Computed values

Ag at the Σ5 (001) twist grain boundary in bcc Mo, substituting for Mo, 2.01 solute atoms per nm² / r²SCAN / minimum Ag–Mo separation: 2.58 Å / Bader charge of the Ag solute: -0.66 e / normal expansion relative to the clean grain boundary: 0.04 Å